Relaxed structures from a DFT study of interstitial H near the interface of amorphous Al2O3 on ZnO(11-20)

They can include metastable forms and reference structures, such as a clean host or a free molecule. Learned potentials proposed many of the starting structures, and made any amorphous part.

A periodic cell (Al50HO139Zn64, net moment 1 μB), relaxed in r2SCAN:
254
Lattice="11.2082 0 0 0 10.4233 0 0 0 24.4161" pbc="T T T"
Zn 7.513 2.733 0.248
O 3.935 7.186 0.51
O 9.689 1.755 0.588
Zn 3.82 5.186 0.615
O 7.561 10.082 0.577
Zn 9.555 10.225 0.592
O 7.537 4.654 0.667
O 3.781 2.104 0.841
Zn 1.864 2.643 0.796
O 1.863 4.641 0.751
O 9.467 7.306 0.84
Zn 1.984 7.936 0.771
Zn 7.633 7.967 0.82
O 1.987 9.839 0.787
Zn 3.733 0.096 0.93
Zn 9.297 5.276 0.946
O 6.728 2.119 2.165
Zn 6.634 5.24 2.235
Zn 1.032 0 2.345
Zn 6.73 0.162 2.287
Zn 10.348 2.546 2.256
O 4.728 4.677 2.276
Zn 4.823 7.835 2.253
O 4.878 9.826 2.323
O 10.382 9.794 2.34
O 1.04 1.988 2.389
Zn 4.883 2.712 2.39
O 10.406 4.544 2.363
O 1.125 7.205 2.429
O 6.68 7.236 2.352
Zn 10.48 7.839 2.434
Zn 1.033 5.253 2.467
Zn 7.614 2.654 3.836
Zn 3.904 0.01 3.944
O 3.91 1.994 3.938
O 9.472 1.989 3.925
O 7.583 4.627 3.895
Zn 3.872 5.256 3.946
O 3.914 7.233 3.904
O 7.614 9.82 3.878
Zn 9.482 0.012 3.958
Zn 2.03 2.593 3.982
O 2.026 4.573 3.997
Zn 9.46 5.193 3.99
O 9.486 7.174 3.998
Zn 7.624 7.835 3.964
Zn 2.048 7.86 4.025
O 2.03 9.83 3.973
Zn 6.712 0.007 5.509
O 6.716 1.989 5.497
Zn 10.434 2.585 5.535
O 4.824 4.598 5.55
Zn 6.689 5.237 5.516
Zn 4.839 7.826 5.546
O 4.846 9.8 5.546
O 1.094 1.968 5.599
Zn 4.846 2.618 5.554
O 10.433 4.563 5.581
Zn 1.089 5.196 5.614
O 1.106 7.175 5.622
O 6.708 7.212 5.604
Zn 10.442 7.802 5.594
O 10.422 9.782 5.574
Zn 1.08 10.414 5.585
Zn 7.68 2.611 7.085
O 7.655 4.584 7.12
O 7.638 9.79 7.149
Zn 3.881 10.404 7.139
O 9.523 1.937 7.178
O 3.917 1.96 7.166
Zn 2.04 2.576 7.211
O 2.039 4.553 7.219
Zn 3.888 5.212 7.164
Zn 9.531 5.186 7.211
O 3.93 7.187 7.189
O 9.512 7.163 7.221
Zn 2.047 7.785 7.236
Zn 7.653 7.81 7.216
O 2.027 9.762 7.192
Zn 9.518 10.383 7.216
Zn 6.636 0.132 8.631
Zn 6.673 5.143 8.682
O 4.859 9.776 8.748
O 6.751 2.069 8.772
Zn 10.485 2.509 8.781
Zn 4.84 2.606 8.762
O 10.471 4.488 8.808
O 4.82 4.579 8.804
Zn 4.87 7.799 8.802
Zn 10.476 7.759 8.811
Zn 1.112 10.374 8.812
O 1.152 1.931 8.866
Zn 1.129 5.14 8.853
O 1.132 7.123 8.872
O 6.759 7.181 8.908
O 10.446 9.738 8.856
H 7.643 8.985 9.973
O 7.688 9.907 10.27
Zn 3.887 10.377 10.341
O 3.982 1.935 10.389
Zn 7.733 2.592 10.374
O 7.66 4.659 10.362
Zn 3.893 5.152 10.43
O 9.608 7.018 10.425
O 3.959 7.127 10.424
O 2.042 9.707 10.4
O 9.58 1.884 10.453
Zn 2.107 2.539 10.483
O 2.031 4.531 10.499
Zn 9.66 4.984 10.497
Zn 2.082 7.742 10.462
Zn 7.697 6.92 10.576
Zn 9.666 10.318 10.559
O 4.923 9.722 11.893
O 6.803 1.823 12.019
Zn 10.666 2.342 12.033
Zn 4.874 2.463 12.056
O 10.553 4.312 12.111
O 4.845 4.483 12.096
Zn 6.719 4.959 12.136
Zn 10.472 7.601 12.086
Zn 4.862 7.732 12.058
Zn 1.218 10.226 12.143
Zn 6.786 10.211 12.117
O 1.332 1.77 12.159
Zn 1.172 5.09 12.229
O 10.536 9.588 12.202
O 6.689 6.98 12.308
O 1.221 7.146 12.251
O 8.037 4.075 13.134
O 8.093 9.218 13.121
O 9.206 6.469 13.171
O 2.678 9.398 13.216
O 9.312 1.493 13.421
O 3.751 1.593 13.396
Al 7.768 2.398 13.426
O 2.449 4.16 13.421
O 3.753 6.772 13.415
Al 4.166 10.307 13.493
Al 3.981 5.017 13.619
Al 7.862 7.534 13.592
Al 2.292 7.751 13.591
Al 9.675 4.8 13.665
Al 2.19 2.374 13.781
Al 9.59 9.919 13.898
O 0.57 2.844 14.377
O 0.198 5.531 14.365
O 5.586 9.962 14.401
O 11.094 0.233 14.619
O 6.789 1.987 14.818
O 9.914 8.298 14.817
Al 10.392 1.921 14.86
O 4.922 4.215 14.861
O 9.521 3.685 15.097
O 1.36 8.111 15.1
Al 11.146 7.06 15.167
Al 1.277 4.328 15.306
O 7.502 7.313 15.333
Al 6.788 0.26 15.388
O 8.546 10.36 15.501
O 2.43 0.366 15.716
O 2.74 5.54 15.709
Al 0.993 9.849 15.725
O 2.521 2.977 15.783
Al 6.166 3.216 15.951
Al 3.784 4.144 16.272
O 6.874 4.852 16.255
O 4.961 7.717 16.324
Al 8.956 7.777 16.279
Al 6.282 6.515 16.435
O 10.128 1.794 16.619
O 10.293 6.647 16.65
Al 9.97 3.554 16.805
Al 3.166 1.502 16.864
O 4.662 2.675 16.932
O 0.362 4.354 16.889
Al 3.432 6.744 16.981
O 6.321 0.079 17.065
Al 9.435 0.16 17.093
O 11.086 9.716 17.212
O 7.285 2.745 17.353
O 4.559 5.38 17.464
Al 5.017 9.123 17.631
O 1.721 6.82 17.733
O 8.691 8.794 17.67
O 3.925 0.063 17.857
Al 7.428 4.574 17.92
Al 0.174 5.909 17.997
O 7.196 6.586 18
Al 7.015 1.265 18.234
O 9.196 4.438 18.158
O 2.144 1.611 18.432
O 3.875 7.887 18.414
O 8.662 0.728 18.626
O 2.78 4.168 18.859
Al 7.577 8.091 18.875
Al 11.103 9.034 18.873
Al 4.504 4.509 19.042
Al 1.319 3.063 19.102
O 10.675 7.312 19.134
O 6.134 9.11 19.142
Al 2.824 0.156 19.205
O 6.259 4.177 19.233
Al 2.356 7.664 19.154
O 1.63 9.256 19.309
O 10.858 2.397 19.363
O 0.389 4.761 19.421
Al 9.963 3.958 19.76
O 6.274 1.486 19.916
Al 9.677 1.269 20.087
O 10.382 9.957 20.198
O 8.634 2.783 20.308
Al 5.719 10.266 20.447
Al 6.962 3.143 20.529
O 2.175 6.657 20.495
O 8.145 7.739 20.495
Al 2.313 4.822 20.673
Al 9.788 6.967 20.659
O 3.914 10.317 20.658
O 4.182 4.751 20.783
O 1.77 3.051 20.869
O 9.465 5.237 20.918
O 6.866 4.397 21.807
O 11.029 7.644 21.772
O 6.644 9.666 21.829
O 1.378 0.181 22.025
O 10.138 1.191 21.97
Al 10.876 9.944 21.963
Al 5.276 5.1 22.108
O 5.451 6.86 22.138
Al 7.098 7.799 22.117
Al 1.643 1.988 22.209
Al 1.598 7.106 22.154
Al 3.132 10.129 22.343
O 1.818 5.282 22.367
Al 8.638 4.954 22.524
O 2.926 8.288 22.533
O 3.296 1.594 22.719
O 8.479 6.81 22.778
O 8.77 3.302 23.105
Al 10.114 2.282 23.373
Al 4.574 7.94 23.406
O 10.164 9.238 23.443
O 0.669 2.799 23.493
O 4.613 4.19 23.499
O 6.12 1.594 23.61
O 10.289 5.33 23.599
Al 10.223 7.377 23.559
O 4.515 9.827 23.567
Al 6.359 10.183 23.598
Al 4.55 2.414 23.668
Al 0.832 5.082 23.774
O 6.388 8.265 23.804
O 0.869 6.997 23.919

A periodic cell (Al50HO139Zn64, charge -1), relaxed in r2SCAN:
254
Lattice="11.2082 0 0 0 10.4233 0 0 0 24.4161" pbc="T T T"
Zn 7.52 2.734 0.257
O 3.938 7.19 0.521
O 9.67 1.756 0.597
Zn 3.824 5.192 0.625
O 7.557 10.085 0.59
Zn 9.549 10.226 0.598
O 7.538 4.657 0.683
O 3.781 2.113 0.848
Zn 1.863 2.652 0.793
O 1.864 4.655 0.764
O 9.467 7.314 0.849
Zn 1.991 7.949 0.78
Zn 7.632 7.969 0.824
O 1.987 9.851 0.795
Zn 3.733 0.108 0.936
Zn 9.295 5.283 0.948
O 6.727 2.119 2.157
Zn 6.634 5.247 2.246
Zn 1.025 0.01 2.35
Zn 6.729 0.162 2.308
Zn 10.349 2.555 2.252
O 4.73 4.681 2.285
Zn 4.824 7.841 2.262
O 4.878 9.829 2.32
O 10.377 9.802 2.346
O 1.039 1.997 2.385
Zn 4.888 2.718 2.394
O 10.407 4.553 2.366
O 1.125 7.213 2.433
O 6.681 7.242 2.358
Zn 10.479 7.848 2.441
Zn 1.032 5.263 2.48
Zn 7.617 2.658 3.826
Zn 3.899 0.009 3.944
O 3.911 1.992 3.928
O 9.476 1.996 3.912
O 7.584 4.63 3.896
O 3.909 7.23 3.899
O 7.608 9.824 3.898
Zn 9.471 0.02 3.969
Zn 2.039 2.599 3.974
O 2.029 4.578 3.999
Zn 9.456 5.198 4
Zn 3.877 5.256 3.962
O 9.485 7.177 3.996
Zn 7.622 7.843 3.976
Zn 2.048 7.864 4.035
O 2.023 9.832 3.967
O 6.718 1.968 5.448
Zn 10.446 2.588 5.527
O 4.832 4.57 5.535
Zn 6.691 5.233 5.536
O 4.851 9.784 5.513
O 1.101 1.964 5.57
Zn 4.859 2.59 5.559
O 10.438 4.566 5.574
Zn 1.092 5.197 5.625
O 1.095 7.173 5.613
O 6.71 7.207 5.596
Zn 4.84 7.814 5.558
Zn 10.432 7.804 5.607
O 10.405 9.779 5.571
Zn 1.061 10.412 5.587
Zn 6.719 10.412 5.575
Zn 7.696 2.585 7.044
O 3.916 1.934 7.149
O 9.544 1.914 7.133
O 7.669 4.563 7.093
O 3.903 7.106 7.134
Zn 3.896 10.374 7.133
Zn 2.05 2.557 7.194
O 2.03 4.534 7.214
Zn 3.903 5.14 7.182
Zn 9.525 5.178 7.223
O 9.512 7.157 7.217
Zn 2.059 7.779 7.231
Zn 7.635 7.802 7.247
O 2.027 9.749 7.151
O 7.622 9.778 7.201
Zn 9.501 10.359 7.25
O 6.789 2.003 8.641
O 4.802 9.611 8.647
Zn 6.726 5.076 8.736
O 1.12 1.913 8.802
Zn 4.907 2.516 8.77
Zn 10.449 2.496 8.769
O 4.841 4.51 8.788
O 10.467 4.476 8.804
O 6.734 7.05 8.835
Zn 4.863 7.683 8.775
Zn 10.492 7.747 8.816
O 10.527 9.718 8.813
Zn 1.181 10.354 8.825
Zn 1.113 5.145 8.854
O 1.16 7.126 8.865
Zn 6.673 10.38 8.88
H 5.893 0.57 10.336
Zn 7.658 2.449 10.333
O 7.684 4.448 10.318
O 7.844 9.515 10.288
O 9.545 1.794 10.383
O 3.918 1.997 10.372
Zn 2.072 2.559 10.387
Zn 3.92 5.073 10.432
O 3.98 7.05 10.421
O 9.62 6.995 10.403
Zn 7.729 7.596 10.439
O 2.164 9.719 10.385
Zn 4.094 10.383 10.354
O 2.019 4.544 10.481
Zn 9.561 5.016 10.478
Zn 2.148 7.752 10.451
Zn 9.624 10.217 10.513
Zn 6.809 10.221 11.854
O 1.233 1.772 12.028
Zn 10.555 2.339 11.951
Zn 4.917 2.447 12.019
Zn 6.822 5.038 11.993
Zn 10.489 7.602 12.05
O 4.916 9.619 12.033
O 6.833 1.875 12.082
O 10.538 4.312 12.082
O 4.92 4.489 12.087
Zn 4.901 7.671 12.06
Zn 1.232 10.199 12.084
Zn 1.159 5.107 12.22
O 6.764 7.02 12.225
O 1.244 7.153 12.229
O 10.549 9.585 12.189
O 8.029 4.146 13.167
O 9.257 6.513 13.192
O 8.04 9.296 13.157
O 3.691 1.579 13.316
O 2.496 4.144 13.34
O 2.616 9.418 13.258
O 9.337 1.529 13.425
O 3.761 6.754 13.412
Al 2.131 2.393 13.496
Al 7.792 2.457 13.46
Al 7.878 7.578 13.547
Al 4.133 10.293 13.544
Al 9.683 4.821 13.643
Al 4.024 4.995 13.596
Al 2.303 7.744 13.593
Al 9.591 9.949 13.874
O 0.667 2.824 14.386
O 0.235 5.508 14.351
O 11.108 0.247 14.612
O 5.435 10.006 14.607
Al 10.45 1.939 14.848
O 6.829 1.993 14.85
O 9.955 8.341 14.789
O 4.909 4.177 14.87
O 9.565 3.682 15.066
Al 11.142 7.049 15.127
O 1.368 8.088 15.108
O 7.54 7.349 15.311
Al 6.785 0.258 15.395
Al 1.302 4.301 15.362
O 8.553 10.343 15.524
O 2.759 5.547 15.688
Al 1.001 9.841 15.714
O 2.433 0.339 15.824
O 2.469 3.039 16.042
Al 6.167 3.216 15.96
Al 8.992 7.87 16.241
Al 3.796 4.151 16.302
O 6.86 4.87 16.255
O 4.988 7.7 16.334
Al 6.341 6.555 16.407
O 10.134 1.816 16.609
O 10.289 6.687 16.626
Al 9.935 3.571 16.794
Al 3.152 1.532 16.914
O 0.309 4.39 16.889
O 4.699 2.679 16.962
Al 3.438 6.745 16.968
O 6.369 0.082 17.099
Al 9.444 0.193 17.093
O 11.076 9.727 17.211
O 7.31 2.777 17.368
O 4.517 5.371 17.509
Al 5.027 9.151 17.612
O 1.72 6.8 17.734
O 8.698 8.797 17.692
O 3.977 0.109 17.918
Al 7.409 4.605 17.93
Al 0.155 5.919 17.978
O 7.185 6.581 18.015
Al 7.026 1.29 18.237
O 9.18 4.459 18.165
O 3.85 7.928 18.383
O 2.147 1.602 18.516
O 8.676 0.752 18.633
O 2.764 4.168 18.937
Al 7.577 8.087 18.875
Al 11.095 9.046 18.866
Al 1.315 3.064 19.136
Al 4.492 4.497 19.067
O 10.676 7.322 19.131
Al 2.346 7.657 19.14
Al 2.834 0.137 19.226
O 6.128 9.089 19.156
O 6.254 4.184 19.254
O 1.622 9.249 19.322
O 10.852 2.407 19.375
O 0.371 4.776 19.422
Al 9.959 3.972 19.755
O 6.285 1.489 19.931
Al 9.677 1.28 20.092
O 10.382 9.965 20.206
O 8.637 2.795 20.33
Al 5.72 10.263 20.439
Al 6.963 3.147 20.535
O 2.188 6.666 20.505
O 8.148 7.739 20.505
Al 9.796 6.972 20.648
Al 2.317 4.826 20.695
O 3.92 10.304 20.687
O 4.188 4.744 20.817
O 1.727 3.074 20.919
O 9.463 5.248 20.926
O 6.874 4.397 21.826
O 11.027 7.646 21.778
O 6.643 9.669 21.837
O 1.378 0.174 22.045
O 10.138 1.195 21.984
Al 10.873 9.948 21.965
Al 5.285 5.102 22.125
Al 7.101 7.806 22.118
Al 1.636 1.98 22.229
O 5.455 6.863 22.153
Al 1.602 7.122 22.152
O 1.828 5.305 22.391
Al 3.137 10.13 22.355
Al 8.636 4.961 22.524
O 2.93 8.293 22.554
O 3.295 1.597 22.732
O 8.47 6.811 22.8
O 8.783 3.319 23.127
Al 10.116 2.283 23.385
Al 4.578 7.945 23.416
O 10.154 9.242 23.446
O 0.67 2.768 23.528
O 4.625 4.194 23.521
O 6.121 1.598 23.617
O 10.297 5.345 23.61
Al 10.215 7.384 23.561
O 4.516 9.832 23.584
Al 6.359 10.187 23.604
Al 4.552 2.418 23.674
Al 0.839 5.13 23.796
O 6.388 8.271 23.812
O 0.867 7.024 23.93

A periodic cell (Al50HO139Zn64, charge +1), relaxed in r2SCAN:
254
Lattice="11.2082 0 0 0 10.4233 0 0 0 24.4161" pbc="T T T"
Zn 7.498 2.712 0.245
O 3.918 7.169 0.513
O 9.675 1.737 0.595
Zn 3.805 5.169 0.608
O 7.545 10.057 0.598
Zn 9.538 10.207 0.595
O 7.527 4.614 0.712
O 3.763 2.091 0.849
Zn 1.843 2.624 0.794
O 1.848 4.623 0.756
O 9.448 7.282 0.849
Zn 1.964 7.921 0.762
Zn 7.616 7.934 0.814
O 1.978 9.818 0.828
Zn 3.723 0.084 0.924
Zn 9.287 5.248 0.936
O 6.703 2.091 2.197
Zn 4.797 7.821 2.233
Zn 6.712 0.137 2.3
Zn 10.325 2.529 2.259
O 4.705 4.662 2.285
Zn 6.611 5.22 2.25
O 4.857 9.809 2.337
O 1.02 1.976 2.398
Zn 4.864 2.696 2.388
O 10.388 4.525 2.377
O 1.095 7.187 2.428
O 6.651 7.216 2.358
Zn 10.452 7.821 2.433
O 10.358 9.777 2.361
Zn 1.004 10.412 2.357
Zn 1.015 5.236 2.459
Zn 7.598 2.636 3.846
Zn 3.881 0.001 3.939
O 9.456 1.972 3.942
O 7.562 4.608 3.918
Zn 3.849 5.25 3.941
O 3.882 7.227 3.897
O 7.586 9.8 3.914
O 3.89 1.984 3.951
Zn 2.01 2.582 3.981
O 2.007 4.562 4.002
Zn 9.438 5.173 3.989
O 9.443 7.156 4.002
Zn 7.586 7.818 3.958
Zn 2.017 7.858 4.001
O 2.006 9.825 4
Zn 9.454 10.42 3.968
O 6.696 1.972 5.514
Zn 4.839 2.629 5.541
Zn 10.413 2.572 5.547
Zn 6.677 5.204 5.539
Zn 4.811 7.827 5.516
Zn 6.69 10.419 5.545
O 1.081 1.968 5.616
O 4.803 4.606 5.553
O 10.414 4.551 5.588
Zn 1.067 5.178 5.606
O 1.037 7.16 5.582
O 6.666 7.185 5.616
Zn 10.379 7.793 5.59
O 4.819 9.796 5.561
O 10.398 9.77 5.596
Zn 1.051 10.418 5.599
Zn 3.858 0.068 7.106
Zn 7.664 2.53 7.12
O 7.658 4.52 7.112
O 3.825 7.17 7.121
O 9.528 1.922 7.202
O 3.902 2.018 7.169
Zn 2.014 2.6 7.224
O 2.02 4.575 7.226
Zn 3.887 5.18 7.185
Zn 9.524 5.152 7.227
O 9.482 7.14 7.242
Zn 1.914 7.793 7.174
Zn 7.644 7.803 7.17
O 2.023 9.767 7.21
O 7.619 9.756 7.176
Zn 9.503 10.37 7.248
Zn 4.229 8.066 8.725
O 6.749 1.925 8.782
Zn 10.475 2.519 8.818
Zn 4.882 2.572 8.773
O 10.457 4.501 8.837
O 4.864 4.573 8.794
Zn 6.775 4.964 8.757
Zn 10.468 7.754 8.827
O 4.806 9.858 8.755
Zn 1.098 10.39 8.843
Zn 6.726 10.362 8.82
O 1.155 1.945 8.879
Zn 1.106 5.145 8.87
O 1.142 7.136 8.875
O 10.452 9.725 8.859
O 6.887 7.028 8.962
H 5.967 7.113 9.253
Zn 3.873 0.04 10.416
O 3.988 1.997 10.409
Zn 7.747 2.462 10.391
O 7.705 4.444 10.35
Zn 3.924 5.13 10.426
O 9.618 7.049 10.446
O 3.98 7.141 10.379
O 2.061 9.698 10.4
O 7.694 9.684 10.375
O 9.609 1.816 10.452
Zn 2.102 2.573 10.505
O 2.049 4.566 10.489
Zn 9.573 5.053 10.517
Zn 2.029 7.734 10.524
Zn 7.82 7.756 10.632
Zn 9.59 10.253 10.576
O 4.926 9.738 11.895
O 6.803 1.82 12.046
Zn 10.656 2.349 12.034
Zn 6.832 5.071 12.013
Zn 4.91 2.51 12.09
O 10.542 4.327 12.095
O 4.925 4.53 12.06
Zn 10.487 7.591 12.134
Zn 4.884 7.761 12.059
Zn 6.812 10.222 12.115
O 1.333 1.776 12.152
O 6.734 7.06 12.238
O 10.549 9.575 12.211
Zn 1.211 10.235 12.169
Zn 1.165 5.07 12.251
O 1.239 7.137 12.263
O 8.023 4.114 13.141
O 9.213 6.48 13.188
O 8.11 9.219 13.151
O 2.688 9.394 13.205
O 9.319 1.516 13.419
O 3.761 1.6 13.378
Al 7.774 2.432 13.437
O 2.504 4.155 13.36
O 3.78 6.779 13.382
Al 4.171 10.316 13.507
Al 4.029 5.021 13.577
Al 7.859 7.537 13.605
Al 2.316 7.748 13.608
Al 9.67 4.806 13.666
Al 2.21 2.393 13.788
Al 9.603 9.919 13.918
O 0.58 2.871 14.357
O 0.215 5.54 14.364
O 5.595 9.96 14.401
O 11.113 0.247 14.61
O 6.797 1.991 14.822
O 4.934 4.221 14.844
O 9.939 8.305 14.839
Al 10.407 1.937 14.854
O 9.527 3.692 15.098
O 1.381 8.117 15.107
Al 11.166 7.062 15.188
Al 1.271 4.336 15.329
O 7.508 7.311 15.34
Al 6.8 0.262 15.387
O 8.56 10.368 15.506
O 2.447 0.375 15.693
O 2.734 5.546 15.701
Al 1.006 9.86 15.725
O 2.528 2.984 15.755
Al 6.174 3.216 15.954
Al 3.792 4.153 16.248
O 6.875 4.853 16.261
O 4.961 7.714 16.321
Al 8.966 7.771 16.289
Al 6.284 6.515 16.441
O 10.141 1.799 16.614
O 10.3 6.635 16.657
Al 9.963 3.554 16.811
Al 3.177 1.503 16.858
O 4.661 2.681 16.919
O 0.362 4.346 16.903
Al 3.431 6.743 16.983
O 6.327 0.074 17.061
Al 9.447 0.167 17.094
O 11.099 9.724 17.212
O 7.288 2.743 17.358
O 4.554 5.376 17.459
Al 5.021 9.121 17.628
O 1.722 6.816 17.737
O 8.705 8.792 17.679
O 3.928 0.062 17.85
Al 7.427 4.575 17.927
Al 0.177 5.905 18.01
O 7.198 6.587 18.004
Al 7.019 1.258 18.233
O 9.195 4.436 18.166
O 2.143 1.608 18.417
O 3.877 7.887 18.415
O 8.668 0.729 18.624
O 2.772 4.162 18.858
Al 7.582 8.093 18.879
Al 11.103 9.033 18.872
Al 4.496 4.503 19.038
Al 1.316 3.053 19.1
O 10.679 7.31 19.136
O 6.137 9.109 19.143
Al 2.824 0.154 19.197
O 6.253 4.175 19.234
Al 2.358 7.663 19.158
O 1.631 9.255 19.311
O 10.856 2.39 19.367
O 0.389 4.756 19.434
Al 9.962 3.951 19.765
O 6.275 1.479 19.917
Al 9.674 1.262 20.091
O 10.379 9.95 20.202
O 8.633 2.778 20.319
Al 5.716 10.261 20.449
Al 6.957 3.135 20.523
O 2.17 6.652 20.498
O 8.142 7.733 20.504
Al 2.301 4.813 20.667
Al 9.787 6.962 20.652
O 3.909 10.313 20.657
O 4.173 4.739 20.782
O 1.768 3.036 20.869
O 9.46 5.234 20.919
O 6.858 4.383 21.811
O 11.017 7.635 21.779
O 6.63 9.655 21.84
O 1.367 0.168 22.039
O 10.126 1.177 21.98
Al 10.865 9.929 21.969
Al 5.265 5.086 22.104
O 5.439 6.847 22.143
Al 7.086 7.786 22.118
Al 1.633 1.976 22.209
Al 1.587 7.094 22.152
Al 3.124 10.118 22.337
O 1.809 5.27 22.366
Al 8.624 4.942 22.512
O 2.912 8.278 22.541
O 3.285 1.581 22.729
O 8.456 6.79 22.796
O 8.759 3.298 23.122
Al 10.101 2.27 23.378
Al 4.559 7.926 23.404
O 0.658 2.787 23.499
O 4.608 4.176 23.505
O 10.153 9.221 23.455
O 6.107 1.576 23.637
O 10.278 5.316 23.603
Al 10.208 7.358 23.56
O 4.499 9.814 23.576
Al 6.345 10.165 23.608
Al 4.538 2.401 23.672
Al 0.822 5.064 23.77
O 6.369 8.251 23.812
O 0.856 6.979 23.922
